Computed values

wurtzite beryllium telluride, +1.5% uniaxial strain along [11-20], other dimensions held; GFN1-xTB (tight binding); total energy per atom referenced to zero strain: 2.547 meV atom⁻¹; σ (uniaxial, tension positive): 2.502 GPa
GeSb2Te4 (R-3m), +1.2% biaxial strain in the (0001) plane; PET-OMat-S (machine-learned potential); total energy per atom referenced to zero strain: 0.899 meV atom⁻¹; average in-plane stress (tensile positive): 0.451 GPa
Hf2CrN3 (P-3m1), +3% biaxial strain in the (0001) plane; PET-OMat-S (machine-learned potential); total energy per atom referenced to zero strain: 23.79 meV atom⁻¹; average in-plane stress (tensile positive): 11.64 GPa
t-zirconia, +1.6% uniaxial strain along [100]; rigid-ion Morse (force field) (remark: doubtful); total energy per atom referenced to zero strain: 2.911 meV atom⁻¹; σ (uniaxial, tension positive): 5.227 GPa
layered perovskite distrontium ruthenate (I4/mmm), +2% biaxial strain in the (100) plane; PET-OMat-S (machine-learned potential); total energy per atom referenced to zero strain: 7.614 meV atom⁻¹; average in-plane stress (tensile positive): 4.233 GPa
Ga2PAs (Pmc21), +3.6% uniaxial strain along [010]; PBE; total energy per atom referenced to zero strain: 9.953 meV atom⁻¹; σ (uniaxial, tension positive): 4.077 GPa
Co3Au (Pm-3m), +1.5% uniaxial strain along [111]; PET-OMat-S (machine-learned potential); total energy per atom referenced to zero strain: 2.480 meV atom⁻¹; σ (uniaxial, tension positive): 4.124 GPa
NbWCN (Pmma), -4.5% biaxial strain in the (001) plane, other dimensions held; r2SCAN (remark: doubtful); total energy per atom referenced to zero strain: 127.5 meV atom⁻¹
Ba3ZrTi2O9 (Amm2), +2% biaxial strain in the (001) plane; r2SCAN; total energy per atom referenced to zero strain: 11.12 meV atom⁻¹; average in-plane stress (tensile positive): 6.353 GPa
SiGe7 (Pmm2), +2.25% shear strain between [100] and [010]; r2SCAN; total energy per atom referenced to zero strain: 1.431 meV atom⁻¹; stress in shear: 0.961 GPa
Ga2AlSb3 (P3m1), +1.6% biaxial strain in the (0001) plane, other dimensions held; PET-OMAD-S (machine-learned potential); total energy per atom referenced to zero strain: 5.345 meV atom⁻¹; average in-plane stress (tensile positive): 1.824 GPa
MgZnO2 (P3m1), +1% biaxial strain in the (0001) plane; PBEsol; total energy per atom referenced to zero strain: 1.323 meV atom⁻¹; average in-plane stress (tensile positive): 1.891 GPa
Ba2SrTi3O9 (Pmm2), -2.4% uniaxial strain along [001]; SevenNet-l3i5+D3(BJ) (machine-learned potential); total energy per atom referenced to zero strain: 2.560 meV atom⁻¹; σ (uniaxial, tension positive): -2.974 GPa
cubic strontium titanate (Pm-3m), +1.5% uniaxial strain along [001], other dimensions held; PBEsol+U; total energy per atom referenced to zero strain: 2.572 meV atom⁻¹; σ (uniaxial, tension positive): 4.903 GPa
Hg2SeTe (P-4m2), -4.5% uniaxial strain along [001], other dimensions held; MACE-MPA-0 (machine-learned potential); total energy per atom referenced to zero strain: 9.789 meV atom⁻¹; σ (uniaxial, tension positive): -2.045 GPa
In2GaAlO6 (Cm), -3% uniaxial strain along [010]; PBEsol; total energy per atom referenced to zero strain: 8.201 meV atom⁻¹; σ (uniaxial, tension positive): -7.409 GPa; reciprocal of the direction-averaged inverse hole effective mass: 2.622 mₑ
CoBiTe (P2/m), +2.4% uniaxial strain along [100], other dimensions held; PET-MAD-S 1.6 (machine-learned potential); total energy per atom referenced to zero strain: 4.718 meV atom⁻¹; σ (uniaxial, tension positive): 2.743 GPa
SnOS (P213), +3% uniaxial strain along [110]; rev-vdW-DF2 (remark: doubtful: it includes the strain energy of another functional's geometry); total energy per atom referenced to zero strain: 3.231 meV atom⁻¹
α-Si3N4 (P31c), -0.5% biaxial strain in the (0001) plane; PET-OMat-S (machine-learned potential); total energy per atom referenced to zero strain: 0.799 meV atom⁻¹; average in-plane stress (tensile positive): -2.380 GPa
nitratine (sodium nitrate), +1% uniaxial strain along [11-20]; r2SCAN; total energy per atom referenced to zero strain: 0.106 meV atom⁻¹; σ (uniaxial, tension positive): 0.413 GPa
BN (F-43m), -2.4% biaxial strain in the (001) plane, other dimensions held; GFN1-xTB (tight binding); total energy per atom referenced to zero strain: 21.41 meV atom⁻¹; average in-plane stress (tensile positive): -25.53 GPa
GaAl2AsSb2 (P3m1), +1% biaxial strain in the (11-20) plane; PET-MAD-S 1.6 (machine-learned potential); total energy per atom referenced to zero strain: 1.866 meV atom⁻¹; average in-plane stress (tensile positive): 1.115 GPa
Al3NP2 (P3m1), -3% biaxial strain in the (0001) plane; r2SCAN; total energy per atom referenced to zero strain: 22.11 meV atom⁻¹; average in-plane stress (tensile positive): -7.269 GPa
GeSi2N4 (P21/m), +2.4% uniaxial strain along [001], other dimensions held; PET-OMAD-S (machine-learned potential); total energy per atom referenced to zero strain: 7.213 meV atom⁻¹; σ (uniaxial, tension positive): 8.612 GPa